Crystal  Symmetry  Case  Functional  Remark  CBM effective mass [mₑ]
In1 S3 Si1  -  two-dimensional structure  GLLB-SC  doubtful  0.30
H2 O6 P2 Zr1  P$\bar{3}$, No. 147  two-dimensional structure, thickness 1 layer  TASK  -  1.45
S1 Se1 W1  Pm, No. 6  -  rVV10  -  0.55
In1 Lu1 Se1 Te1  Cm, No. 8  -  DFT-PBEsol  -  0.45
Bi1 Cs1 F6 Hg1  P312, No. 149  -  DFT-PBEsol  doubtful  6.13
S1 Se3 Sn1 Zn2  Cm, No. 8  -  DFT-PBEsol  -  0.12
Be2 Se1 Te1  I$\bar{4}$2d, No. 122  -  vdW-DF-cx  doubtful  0.34
Li1 Na1 O2  P6$_{3}$/mmc, No. 194  -  DFT-PBEsol  -  0.55
CsKZnSn  Ama2  -  DFT (r2SCAN)  -  0.77
Cd2 Pb8 S1 Se6 Te3  Pm, No. 6  -  DFT-PBEsol  doubtful  0.15
N4 Si1 Sn1 Zn2  Pmn2$_{1}$, No. 31  -  DFT-PBEsol  -  0.20
Ag1 Au1 Cs2 F6  I4/mmm, No. 139  -  AM05  -  1.28
titanium(II) chloride  R3m, No. 160  two-dimensional structure, 2L  rVV10  -  1.57
In2HfSiO7  Cm  -  HISS  -  0.44
Re2 S1 Se3  P$\bar{1}$, No. 2  -  rVV10  -  0.75
Ge1 O3 Sn1  P2$_{1}$/c, No. 14  -  DFT (r2SCAN)  -  0.58